At the ωB97M-V//ωB97X-D3(BJ) level, the gas-phase dissociative electron attachment e⁻ + MoCl3(NCMe)2 → MoCl3(NCMe)⁻ (rearranged) + MeCN (NCMe: acetonitrile) (remark: not checked against measurements) shows a thermodynamic energy threshold E_thr at 0 K of -1.42 eV.
At the ωB97M-V//ωB97X-D3(BJ) level, the gas-phase dissociative ionization e⁻ + PtHMe(cod) → PtH(cod) + CH3⁺ + 2 e⁻ (cod: 1,5-cyclooctadiene) (remark: not checked against measurements) shows a thermodynamic energy threshold E_thr at 0 K of 12.82 eV.
According to ωB97M-V//ωB97X-D3(BJ), the gas-phase dissociative ionization e⁻ + Sc(OEt)3 → Sc(OEt)2⁺ + OEt + 2 e⁻ (remark: not checked against measurements; a structure keeps a stray imaginary mode) has a thermodynamic energy threshold E_thr at 0 K of 10.40 eV.
According to PBE0-D3(BJ)//ωB97X-D3(BJ), the gas-phase dissociative ionization e⁻ + Ta(NtBu)(NMe2)3 → Ta(NtBu)(NMe2)2 + NMe2⁺ (rearranged) + 2 e⁻ (remark: not checked against measurements) has a thermodynamic energy threshold E_thr at 0 K of 9.76 eV.
At the r2SCAN-D4//ωB97X-D3(BJ) level, the gas-phase dissociative ionization e⁻ + SiBr(NMe2) → SiBr + NMe2⁺ (rearranged) + 2 e⁻ (remark: not checked against measurements) shows a thermodynamic energy threshold E_thr at 0 K of 9.74 eV.
At the r2SCAN-D4//ωB97X-D3(BJ) level, the gas-phase dissociative ionization e⁻ + CuF(hfac) → Cu(hfac) + F⁺ + 2 e⁻ (hfac: hexafluoroacetylacetonato) (remark: not checked against measurements; the double hybrid and the other functionals disagree) shows a thermodynamic energy threshold E_thr at 0 K of 21.60 eV.
According to B2GP-PLYP-D3(BJ)//ωB97X-D3(BJ), the gas-phase dissociative ionization e⁻ + Ti(vinyl)(NMe2)3 → Ti(vinyl)(NMe2)2⁺ + NMe2 + 2 e⁻ (remark: not checked against measurements) has a thermodynamic energy threshold E_thr at 0 K of 9.18 eV.
At the CCSD(T)//ωB97X-D3(BJ) level, dissociative electron attachment to gas-phase TiCl3(O2CH) forming O2CH⁻ and TiCl3 (remark: not checked against measurements; some of this molecule's thresholds have a large triples correction) shows a thermodynamic energy threshold E_thr at 0 K of 0.75 eV.
At the B2GP-PLYP-D3(BJ)//ωB97X-D3(BJ) level, the gas-phase dissociative electron attachment e⁻ + CoCp(C2Me2)(CO) → Co(C2Me2)(CO)⁻ + Cp (C2Me2: 2-butyne) (remark: not checked against measurements; the double hybrid and the other functionals disagree; a ground state's spin is unsure; spin-contaminated) shows a thermodynamic energy threshold E_thr at 0 K of 4.32 eV.
According to CCSD(T)//ωB97X-D3(BJ), the gas-phase dissociative ionization e⁻ + Ti(NMe2)(OH) → Ti(OH) + NMe2⁺ (rearranged) + 2 e⁻ (remark: not checked against measurements; a ground state's spin is unsure) has a thermodynamic energy threshold E_thr at 0 K of 9.63 eV.
According to B2GP-PLYP-D3(BJ)//ωB97X-D3(BJ), the gas-phase dissociative electron attachment e⁻ + PtHMe(cod) → PtMe(cod)⁻ (rearranged) + H (cod: 1,5-cyclooctadiene) (remark: not checked against measurements) has a thermodynamic energy threshold E_thr at 0 K of 2.13 eV.
At the CCSD(T)//ωB97X-D3(BJ) level, the gas-phase dissociative electron attachment e⁻ + RhCp(OH2) → RhCp⁻ + H2O (remark: not checked against measurements) shows a thermodynamic energy threshold E_thr at 0 K of -0.12 eV.
According to r2SCAN-D4//ωB97X-D3(BJ), the gas-phase dissociative ionization e⁻ + AsMe2(NHtBu) → AsMe2 + NHtBu⁺ (rearranged) + 2 e⁻ (remark: not checked against measurements) has a thermodynamic energy threshold E_thr at 0 K of 7.51 eV.
At the r2SCAN-D4//ωB97X-D3(BJ) level, the gas-phase ion-pair formation e⁻ + Zn(dmp)2 → Zn(dmp)⁻ (rearranged) + dmp⁺ (rearranged) + e⁻ (dmp: 3-dimethylaminopropyl) (remark: not checked against measurements) shows a thermodynamic energy threshold E_thr at 0 K of 7.79 eV.
According to CCSD(T)//ωB97X-D3(BJ), the gas-phase dissociative ionization e⁻ + TiF4(CO) → TiF4⁺ + CO + 2 e⁻ (remark: not checked against measurements) has a thermodynamic energy threshold E_thr at 0 K of 14.61 eV.
At the B2GP-PLYP-D3(BJ)//ωB97X-D3(BJ) level, the gas-phase dissociative ionization e⁻ + MgPhCl → MgCl⁺ + Ph + 2 e⁻ (remark: not checked against measurements) shows a thermodynamic energy threshold E_thr at 0 K of 10.87 eV.